r2SCAN+rVV10 run on a Si dangling bond (backed by one Ge, one O and one Si) near the interface of HfO2/SiO2 on Si0.75Ge0.25(001) strained to Si, 0.6 Å into the Si0.75Ge0.25 from interface 1, the upper (001) face of Si0.75Ge0.25 against SiO2, total charge 0, reaction: Si-H + HF → Si-F + H2 (remark: one path at one site in one model; not checked against measurements) finished: forward activation energy = 0.76 eV, reverse energy barrier = 2.36 eV, energy change of the reaction (products minus reactants) = -1.61 eV
r2SCAN+rVV10 run on W/o-Hf0.5Zr0.5O2/W stack in short circuit ((001)-oriented Pca2_1 film, (110)-oriented metal), 8 cation planes thick, ordered alloy, bcc W strained to fit the film, abrupt single-domain model, polarization counted from cubic fluorite, with 1/2 O removed and 1/2 F added for each outermost cation at its top interface, polarized away from the top interface, at the interface that the polarization points toward (remark: not checked against measurements) finished: N_contacts/A for O(film)–W(electrode) = 8.8 per nm², d_min(O_film–W_electrode) = 2.03 Å, mean interfacial bond length between film O and electrode W = 2.10 Å, N_contacts/A for Zr(film)–W(electrode) = 15.1 per nm², d_min(Zr_film–W_electrode) = 2.81 Å, mean interfacial bond length between film Zr and electrode W = 3.25 Å
optB88-vdW//rev-vdW-DF2 run on step in which adsorbed NH3 and adsorbed I react to give adsorbed NH2 and adsorbed HI on Al/Ni-terminated NiAl(110) (remark: not checked against measurements) finished: ΔE of reaction with adsorbates at infinite separation = 1.55 eV
r2SCAN+rVV10 run on c-HfO2 (110) slab in vacuum (Fm-3m, 8 cation layers), with 3 H2O taken up on each face per 36 Å² cell (remark: not checked against measurements; the film left that phase as it relaxed, and what it became depends on the search) finished: excess normal force per unit width per face along the 5.04 Å cell edge (positive in tension) = -1.93 N/m, surface excess stress per side of the slab, at right angles to the 5.04 Å cell axis (negative if compressive) = -5.33 N/m, absolute in-plane excess shear stress per surface parallel to the 5.04 Å cell edge = 0.10 N/m
LAK on r2SCAN geometries run on a-InGaZnO4 model prepared by cooling at 270 K/ps, Ga atom (bonded to 4 O at 1.79 to 1.89 Å) (the lower in coupling of 2 such), defect-free, quenched sample 2 (remark: such values missed their lab check; a learned potential made the glass) finished: ⁷¹Ga quadrupolar coupling constant C_Q = 15.8 MHz
r2SCAN with semicore states run on amorphous In-Ga-Zn oxide (In:Ga:Zn = 1:1:2), Ga atom (bonded to 4 O at 1.85 to 1.89 Å), defect-free, quenched sample 4 (remark: such values missed their lab check; a learned potential made the glass) finished: ⁷¹Ga quadrupolar coupling constant C_Q = 8.2 MHz
ωB97M-V//ωB97X-D3(BJ) run on gas-phase dissociation NbEtF4 → NbF4 + C2H5 (remark: not checked against measurements) finished: bond cleavage energy at 0 K = 2.16 eV
B3LYP-D4/C-PCM with 12 explicit outer waters run on [Sn(HO2)(OH)3(H2O)2] species in an aqueous medium, octahedral, singlet, ligand bound by 1 O, protonated at O; ligand, in any protonation state: peroxide finished: avg. d(Sn–O_ligand) = 2.088 Å, Sn–O(H) bond length (avg.) = 2.041 Å, average Sn–OH₂ bond length = 2.210 Å, number of H-bonds donated to outer-shell waters = 5, number of H-bonds accepted from outer-shell waters = 6
PBEsol ΔSCF on r2SCAN+rVV10 geometries run on SiO2 (amorphous, Si-CH3 coverage 4.1 nm⁻²), O atom (in C5H10O2; bonded to H and C) of reacted tBuCOOH (turned into C6H13O2 (with CH3 from the slab, on Si)), coverage 0.69 per nm² (remark: not checked against measurements; one small patch, and a learned potential made the glass; other products may be lower) finished: core-level O 1s binding-energy shift (relative to O bonded to H and C in gaseous tBuCOOH) = -2.00 eV
DFT (LDA) run on bilayer of α-In2Se3 (fourfold side up) on α-In2Se3 (fourfold side down) in AbBcA AcBbA stacking, under a vertical pressure of 8 GPa, sites lettered from the bottom, anions in capitals (remark: not checked against measurements; rough, as the gap is nearly or fully closed; a layer's own planes slip at some shifts, so it may keep its form only by symmetry; the stacking is a saddle in r2SCAN+rVV10 once the layers' own planes may shear) finished: energy (enthalpy) relative to AbBcA BaCcB stacking = 682.32 meV per unit cell, interlayer separation measured between the facing planes of atoms = 3.079 Å
r2SCAN+rVV10 run on isolated slab with 6 metal-atom layers built from bulk ferroelectric Pca21 HfO2 in the (001) orientation, polar axis c, 1×2 cell, with 2 × (OH⁻ added on the positive face and H⁺ added on the negative face), doped with 1 Ba for Hf and 1 O vacancy per 52 Å² cell, dopants in the outermost cation layer at the polarization's negative face (remark: not checked against measurements) finished: mean Ba ECoN = 6.1, average Ba bond length = 2.741 Å, mean Bader charge qB of barium = 1.63 e, minimum Ba–oxygen vacancy separation = 2.65 Å, avg. bond-vector change (far from dopants) = 0.01 Å
RPBE run on interstitial H at the coincidence interface of tetragonal MoSi2(110) with Ta-terminated WC-type TaN(0001), one solute atom per 0.71 nm², matched at 4:9 surface cells, rotated by 0.1°, TaN strained by 2.8% and 2.5% (remark: the same calculation in r2SCAN missed its lab check; an idealized interface, with no sites tried inside the TaN; the conductor would break within itself first) finished: Rice-Wang change in work of separation per solute atom, solute on the TaN fracture surface (negative if embrittling) = -1.54 eV
scalar-relativistic MP2 run on an isolated pair of neutral Se and Sr atoms, lowest electronic state found, classical scattering by the repulsive part of the potential, by centre-of-mass energy (remark: not checked against measurements; less sure, as one determinant describes the pair poorly) finished: momentum-transfer cross section at 100 eV = 4.76 Å², momentum-transfer cross section at 300 eV = 2.85 Å², momentum-transfer cross section at 1000 eV = 1.49 Å², momentum-transfer cross section at 3000 eV = 0.785 Å²
LAK on r2SCAN geometries run on a-In–Ga–Zn–O with cation ratio In:Ga:Zn = 1:3:2, Ga atom (bonded to 5 O; 2.93 Å from the defect) at an O vacancy holding one H (charge +1; as H on metal; the missing O was bonded to 3 Ga and 1 Zn; nearest metals Ga at 1.8 Å, Ga at 2.2 Å, Ga at 2.3 Å, Zn at 2.3 Å and Ga at 2.9 Å) (remark: such values missed their lab check; a learned potential made the glass) finished: ⁷¹Ga quadrupolar coupling constant C_Q = -21.7 MHz
HSE06 + Boltzmann transport with a constant mean free path run on In2Bi [P63/mmc], r2SCAN structure (remark: the same calculation in r2SCAN missed its lab check; without dispersion, so weakly bound layers or chains may lie too far apart) finished: apparent carrier conc. n_Hall at 295 K (from magnitude of avg. RH) = 1.51 ×10²² cm⁻³, μ_Hall/ℓ (T = 295 K, MFP ℓ in nm) = 3.06 cm2/V·s
r2SCAN+rVV10 run on bare Mo(110) following fluorine adsorption, 3.6 × 10¹⁴ cm⁻² F added, reaction 1/2 F2(g) → F(surface), 0.84 nm² cell (remark: this method missed its lab check) finished: ΔEr averaged over coverage from 0 to this value = -4.37 eV, average reaction energy from 1.2 per nm² to this coverage = -4.40 eV